DFT results

crystal	space group	system	theory	remark	result
1T-NbTe2	P-3m1, No. 164	+1.5% biaxial strain in the (0001) plane	DFT-LDA	-	average DOS within approximately ±0.2 eV of the Fermi level 0.665 states/eV per atom; average band velocity magnitude at E_F 4.405 10⁵ m/s
A7 Sb	-	+1.5% biaxial strain in the (11-20) plane	DFT (PBE)	doubtful: the k-mesh, or the interpolation on it, may be too coarse	average DOS within approximately ±0.2 eV of the Fermi level 0.074 states/eV per atom
PtSiCSn	P3m1, No. 156	+0.75% biaxial strain in the (0001) plane	rev-vdW-DF2	-	average DOS within approximately ±0.2 eV of the Fermi level 0.312 states/eV per atom; energy difference ΔE with respect to the unstrained lattice 0.970 meV per atom; mean biaxial stress (tension positive) 1.282 GPa
ordered Ti0.5Zr0.5N	P-6m2, No. 187	on the lattice of HfZrN2	r2SCAN meta-GGA	-	average DOS within approximately ±0.2 eV of the Fermi level 0.317 states/eV per atom; average band velocity magnitude at E_F 3.751 10⁵ m/s
SnVS2Se2	P3m1, No. 156	-0.8% biaxial strain in the (0001) plane	r2SCAN+D3(BJ)	-	average DOS within approximately ±0.2 eV of the Fermi level 0.312 states/eV per atom; spin polarisation of the electronic states near the Fermi level 75.55 %; maximum local spin moment 1.372 Bohr magnetons; energy difference ΔE with respect to the unstrained lattice 1.356 meV per atom; mean biaxial stress (tension positive) -1.175 GPa
AuCl	Fm-3m, No. 225	-	revPBE	-	average DOS within approximately ±0.2 eV of the Fermi level 0.203 states/eV per atom; average band velocity magnitude at E_F 3.043 10⁵ m/s
AlCuRu	P3m1, No. 156	at 9 GPa	PBEsol+SOC	-	average DOS within approximately ±0.2 eV of the Fermi level 0.703 states/eV per atom; average band velocity magnitude at E_F 2.988 10⁵ m/s
ordered GaSbSe1.5Te1.5	Cm, No. 8	-	PBE+D3(BJ)	doubtful	average DOS within approximately ±0.2 eV of the Fermi level 0.132 states/eV per atom
Heusler Ru2AlTi	Fm-3m, No. 225	-	DFT (PBEsol)	-	average DOS within approximately ±0.2 eV of the Fermi level 0.882 states/eV per atom; average band velocity magnitude at E_F 3.374 10⁵ m/s
Co3Fe	P4/mmm, No. 123	-	SCAN	-	average DOS within approximately ±0.2 eV of the Fermi level 0.619 states/eV per atom; average band velocity magnitude at E_F 4.403 10⁵ m/s; spin polarisation of the electronic states near the Fermi level -56.67 %; maximum local spin moment 2.765 Bohr magnetons; E − E(Cmmm) 17.79 meV per atom
Al2Ru4NbTi	R-3m, No. 166	+1% biaxial strain in the (0001) plane, other dimensions held	r2SCAN meta-GGA	-	average DOS within approximately ±0.2 eV of the Fermi level 0.544 states/eV per atom; energy difference ΔE with respect to the unstrained lattice 4.778 meV per atom; mean biaxial stress (tension positive) 5.155 GPa
Ti4CN3	Pmmm	+1.5% biaxial strain in the (001) plane	DFT (PBEsol)	-	average DOS within approximately ±0.2 eV of the Fermi level 0.389 states/eV per atom; energy difference ΔE with respect to the unstrained lattice 7.512 meV per atom; mean biaxial stress (tension positive) 8.496 GPa